{"formula": "As substituting for Si at the coincidence interface of tetragonal MoSi2(110) with N-terminated TiN(111)", "case": "most stable site, one solute atom per 0.71 nm², matched at 4:9 surface cells, rotated by 0.1°, TiN strained by 0.9% and 0.6%", "xc": "DFT (r2SCAN)", "remark": "an idealized interface, with no sites tried inside the TiN", "distance between the arsenic solute and its closest silicon neighbor [Å]": 2.58, "distance between the arsenic solute and its closest molybdenum neighbor [Å]": 2.65, "distance between the arsenic solute and its closest nitrogen neighbor [Å]": 3.35, "Bader charge on the As solute atom [e]": -0.44, "Hirshfeld magnetic moment of the As solute [Bohr magnetons]": 0.00, "Voronoi polyhedral volume of the As solute atom [Å3]": 17.7}